DFT (r2SCAN) predicts that the (0001) surface of Li3Ni2Al4 [P-3m1] (no spin) has a surface formation energy of 0.81 J/m². DFT (r2SCAN) predicts that a (11-1) slab of double perovskite La2MgIrO6 (remark: may be polar) has a surface formation energy of 1.53 J/m². DFT (r2SCAN) gives a (011) slab of ZrWMo [No. 74] a surface formation energy of 3.14 J/m². DFT (r2SCAN) gives a (210) slab of B2 TiRu [No. 221] a surface formation energy of 3.05 J/m². DFT (r2SCAN) gives the (13-2) surface of BaW2O6 [C2/m] a surface formation energy of 0.68 J/m². DFT (r2SCAN) predicts that a (201) slab of Li5YS4 [No. 10] has a surface formation energy of 0.52 J/m². DFT (r2SCAN) predicts that a (10-2) slab of Mn5Al [No. 10] has a surface formation energy of 1.69 J/m². r2SCAN+rVV10 gives a (100) slab of Sc2GeTe4 [No. 12] a surface formation energy of 0.29 J/m². DFT-LDA predicts that a (111) slab of HoGeSi [No. 63] has a surface formation energy of 1.05 J/m². DFT (r2SCAN) predicts that a (111) slab of half-Heusler ZrIrSb (remark: may be polar) has a surface formation energy of 1.79 J/m². DFT (r2SCAN) predicts that a (311) slab of rock-salt vanadium monohydride [No. 225] has a surface formation energy of 1.77 J/m². r2SCAN+rVV10 gives the (130) surface of BiSc6S4 [Cmcm] a surface formation energy of 0.87 J/m². DFT (r2SCAN) gives the (0001) surface of MgHf2Ni9 [R-3m] a surface formation energy of 2.06 J/m². r2SCAN+rVV10 gives a (112) slab of La2Zn5Al [No. 63] a surface formation energy of 1.28 J/m². DFT (r2SCAN) predicts that a (21-31) slab of Co4AlGe3 [No. 146] has a surface formation energy of 1.65 J/m². DFT (r2SCAN) gives a (11-20) slab of Ag16OsTa15O48 [No. 148] a surface formation energy of 1.26 J/m². DFT (r2SCAN) gives the (111) surface of Zn2Si2Sb3P [C2] a surface formation energy of 0.72 J/m². DFT (r2SCAN) gives a (100) slab of Hg3SeS2 [No. 5] a surface formation energy of 0.16 J/m². DFT (r2SCAN) predicts that a (103) slab of HfNi2Si2 [No. 139] (NM calculation) has a surface formation energy of 1.79 J/m². r2SCAN+U gives a (011) slab of Ba8Ca8CrMo7F56 [No. 1] a surface formation energy of 0.55 J/m². DFT-LDA gives the (210) surface of ZrTaN2 [P4/mmm] a surface formation energy of 2.13 J/m². DFT (r2SCAN) predicts that a (001) slab of Sr8Ta15PO48 [No. 1] has a surface formation energy of 1.17 J/m². r2SCAN+rVV10 predicts that a (100) slab of CsNbN2 [No. 227] has a surface formation energy of 1.52 J/m². DFT (r2SCAN) predicts that the (100) surface of Sr(SCN)2 [C2/c] has a surface formation energy of 0.18 J/m².